Crystal	Symmetry	System	observed	Method	Remark	Calculated energy gap [eV]
Pb2Cu2ZnO2S2	I4/mmm	-	-	mBJ	-	1.07
calcium magnesium zinc selenide (CaMgZn2Se4)	Pm	-	-	HSE06	doubtful: a label or description may not fit the structure that was computed	2.31
lanthanum nickel oxide (La2NiO4)	I4/mmm	+4.5% uniaxial deformation along [001], cell otherwise fixed	unstrained La2NiO4 (K2NiF4 type, I4/mmm): band gap 4.0 eV	HSE06	not the ground state; doubtful	1.01
Cs2ZnCdAs2	P-4m2	-	-	M06-SX	-	0.61
C17H22O5S	P1	-	-	RS-DDH	-	6.12
barium strontium ruthenium selenide (Ba2SrRuSe6)	R-3	-	-	sX-LDA	-	0.00
barium molybdenum sulfide (BaMoS4)	I41/a	(001) plane strained biaxially by +2.4%	-	HSE03	-	1.71
Cd2Zn3STe4	R3m	-	-	r2SCAN	-	0.60